PBEsol run on thallium monobromide (P6₃/mmc, No. 194), mercury replacing thallium (Hg_Tl), sublattice concentration 1/18 finished: M_tot per cell = 1 μB, highest spin magnetic moment among all atomic sites = 0.376 μB
r²SCAN run on Br5 Cl1 Ir1 Rb2 (I4mm, No. 107) finished: density of states N(E) averaged over approximately EF ± 0.4 eV = 0.548 states/eV per atom, DOS spin polarization near EF = -53.73 %, highest spin magnetic moment among all atomic sites = 0.601 μB
DD-r²SCANH run on aurous iodide (Fddd, No. 70), bromine replacing iodine (Br_I), sublattice concentration 1/16 finished: computed width of the largest electronic gap close to EF = 3.162 eV, computed energy separation between the highest filled and lowest empty states = 3.162 eV
r²SCAN run on Ba2Pd6SiP (R-3m), neutral Si-on-Pd antisite, 30-atom cell, from the pure elements finished: defect formation energy = 1.1 eV
GLLB-SC run on ordered GaTe₀.₅S₀.₅, atomically thin sheet finished: reciprocal of the direction-averaged inverse hole effective mass = 0.230 m0
r²SCAN+SOC run on Nb4 Si1 Zn1 (P4/mcc, No. 124), (101) face, t_film = 5.9 Å finished: work function φ = 4.0 eV
r²SCAN+SOC run on Ag8 As1 (I4/mmm, No. 139), (100) face, t_film = 17.3 Å (remark: doubtful: it includes the strain energy of another functional's geometry) finished: surface energy = 1.0 J/m2
r²SCAN+D3(BJ)-ATM run on As1 Mo2 S2 (P1̄, No. 2), neutral sulfur-on-arsenic antisite defect (S_As), relative to the pure elements, supercell of 30 atoms (remark: doubtful: it includes the strain energy of another functional's geometry) finished: defect formation energy = -0.8 eV
r²SCAN run on Al1 Co1 Mn2 (F4̄3m, No. 216), germanium replacing cobalt (Ge_Co), sublattice concentration 1/8 (remark: doubtful: the run may have ended in a false, metastable or unconverged electronic or spin state) finished: M_tot per cell = 69 μB, highest spin magnetic moment among all atomic sites = 3.876 μB
HSE06 run on Ag1 Cd1 La1 P2 (P3m1, No. 156), neutral cadmium-on-lanthanum antisite defect (Cd_La), supercell of 45 atoms finished: computed width of the largest electronic gap close to EF = 0.763 eV, computed energy separation between the highest filled and lowest empty states = 0.000 eV
PBEsol run on Cd5 S2 Te4 Zn1 (P1, No. 1), neutral interstitial oxygen (Oᵢ), relative to the pure elements, supercell of 24 atoms finished: defect formation energy = -0.6 eV
HSE12s run on Zr8Ge2C3N3 (P-3m1), neutral Ge-on-N antisite (site 2 of 2), 48-atom cell finished: density of states N(E) averaged over approximately EF ± 0.4 eV = 0.261 states/eV per atom
HSE06 run on Al1 Co2 Cu2 (I4/mmm, No. 139), (001) face, t_film = 7.1 Å (remark: doubtful: it includes the strain energy of another functional's geometry) finished: surface energy = 1.6 J/m2
WC run on Li2MgTiO4 (I-4m2), (100) surface, 6.0 Å film finished: conduction band minimum below the vacuum level = 3.5 eV
r²SCAN run on Ba2HgAsBi (Cc) finished: a = 4.839 Å, b-axis lattice constant = 17.58 Å, lattice constant c = 8.498 Å
r²SCAN+SOC run on cesium chlorostannate (P3̄m1, No. 164), (101̄0) face, t_film = 12.5 Å finished: surface energy = 0.1 J/m2
r²SCAN+D3(BJ) run on Ni1 S1 Se1 (R3̄m, No. 166), atomically thin sheet, 1 monolayer finished: mean NN distance = 2.316 Å, thickness between the outermost atoms = 7.124 Å, a = 3.451 Å
BEEF-vdW run on Ca1 Ga2 Pt1 (Cmcm, No. 63), (001) face, t_film = 10.4 Å finished: density of states N(E) averaged over approximately EF ± 0.2 eV = 0.449 states/eV per atom
BEEF-vdW run on Ag4 Ga1 Sn3 Sr2 (C222, No. 21), lanthanum replacing strontium (La_Sr), sublattice concentration 1/6 finished: density of states N(E) averaged over approximately EF ± 0.4 eV = 0.500 states/eV per atom
PBEsol run on ordered InP₀.₂₅As₀.₅Sb₀.₂₅ (P4̄m2, No. 115), neutral phosphorus-site vacancy (V_P), relative to the pure elements, supercell of 32 atoms finished: defect formation energy = 2.3 eV
r²SCAN+rVV10 run on GaO (Immm), (010) surface, 9.9 Å film finished: computed lowest direct bandgap = 2.638 eV
r²SCAN run on Cd4 Mg2 S1 Se5 (P1, No. 1) finished: average distance between Mg and its 4 nearest neighbours = 2.552 Å
LAK run on strontium monosulfide, thin (001)-oriented layer, approx. thickness 15 Å, Cd instead of the outermost Sr finished: ionization energy = 6.3 eV
TASK run on TmAl3B4O12 (R32) finished: highest spin magnetic moment among all atomic sites = 1.906 μB